Simulation summary

When a nanosheet of WMoTe4 is calculated with r2SCAN meta-GGA, the ionization potential (IP) is 4.97 eV.
When a nanosheet of LuTlAsCl is calculated with PBE0@PBE (remark: doubtful), the ionization potential (IP) is 5.68 eV.
We ran r2SCAN meta-GGA on a nanosheet of SnBiSbTe4 (remark: doubtful) and found that its ionization potential (IP) is 5.18 eV.
When a nanosheet of Pb2SSe is calculated with LAK (remark: doubtful), the ionization potential (IP) is 4.34 eV.
We ran DFT (PBE) on a nanosheet of Hf2PtS5Se (remark: doubtful) and found that its ionization potential (IP) is 5.94 eV.
When a nanosheet of WSSe (isotropic in-plane strain of -1.5%) is calculated with DFT (PBEsol) (remark: doubtful), the ionization potential (IP) is 5.04 eV.
We ran optB88-vdW on a nanosheet of PdPtSe2S2 and found that its ionization potential (IP) is 5.39 eV.
We ran PBE+rVV10L on a nanosheet of BiInSe3 (remark: doubtful) and found that its ionization potential (IP) is 5.79 eV.
When a sheet of MoW3Se6Te2 is calculated with DFT-LDA (remark: doubtful), the ionization potential (IP) is 5.07 eV.
We ran HSE06@PBE on a nanosheet of molybdenum(IV) telluride and found that its ionization potential (IP) is 4.92 eV.
We ran RPBE on a sheet of Sn2SeTe and found that its ionization potential (IP) is 4.20 eV.
We ran HSE06@PBE on a nanosheet of NbWReS6 and found that its ionization potential (IP) is 5.96 eV.
When a nanosheet of GaSBr is calculated with PBE0@PBE, the ionization potential (IP) is 7.27 eV.
When a nanosheet of Mo2S3Se (isotropic in-plane strain of +1%) is calculated with DFT (PBE) (remark: doubtful), the ionization potential (IP) is 5.94 eV.
When a nanosheet of Sb2STe2 (isotropic in-plane strain of -0.75%) is calculated with DFT (PBEsol) (remark: doubtful), the ionization potential (IP) is 4.82 eV.
We ran r²SCAN+rVV10 on a nanosheet of BiSb3S6 (fixed BiSb3Se6 cell) (remark: doubtful) and found that its ionization potential (IP) is 6.17 eV.
When a nanosheet of molybdenum dioxydibromide (isotropic in-plane strain of -0.5%) is calculated with DFT (PBEsol), the ionization potential (IP) is 6.93 eV.
When a nanosheet of Tl4O3 is calculated with DFT (PBEsol), the ionization potential (IP) is 4.58 eV.
We ran DFT-LDA on a sheet of SnCdSe2 (remark: doubtful) and found that its ionization potential (IP) is 5.60 eV.
When a nanosheet of MgCdCl4 (uniaxially strained in-plane by +1%, normal to a shortest lattice vector) is calculated with HSE06 hybrid DFT, the ionization potential (IP) is 8.81 eV.
We ran DFT (PBE) on a nanosheet of tungsten(IV) sulfide (uniaxially strained in-plane by +1.6%, normal to a shortest lattice vector) and found that its ionization potential (IP) is 5.69 eV.
When a nanosheet of In3GaTe2Se2 (uniaxially strained in-plane by +2%, normal to a shortest lattice vector) is calculated with PBE+D3 (remark: doubtful), the ionization potential (IP) is 5.56 eV.
We ran DFT (PBE) on a nanosheet of LaYGeI2 (remark: doubtful) and found that its ionization potential (IP) is 4.66 eV.
When a nanosheet of Sb4S3SeTe2 (uniaxial strain of +2% parallel to the shortest primitive vector) is calculated with SCAN (remark: doubtful), the ionization potential (IP) is 5.38 eV.
We ran DFT (PBE) on a sheet of Ge2SSe and found that its ionization potential (IP) is 4.30 eV.
We ran DFT (PBE) on a nanosheet of WMoS4 (uniaxially strained in-plane by -1%, normal to a shortest lattice vector) and found that its ionization potential (IP) is 5.81 eV.
We ran DFT-LDA on a nanosheet of HgZnI4 and found that its ionization potential (IP) is 6.06 eV.
We ran r2SCAN meta-GGA on a nanosheet of In5GaS6 (fixed In5GaSe6 cell) (remark: doubtful) and found that its ionization potential (IP) is 6.38 eV.
We ran HSE06@PBE on a sheet of GaS and found that its ionization potential (IP) is 6.80 eV.
When a nanosheet of CrMoO6 (isotropic in-plane strain of -0.5%) is calculated with DFT-LDA (remark: doubtful), the ionization potential (IP) is 8.72 eV.
We ran r2SCAN meta-GGA on a nanosheet of HfSeTe (isotropic in-plane strain of +1.5%) and found that its ionization potential (IP) is 5.17 eV.
We ran DFT (PBEsol) on a sheet of Bi2SeTe2 (remark: doubtful) and found that its ionization potential (IP) is 5.94 eV.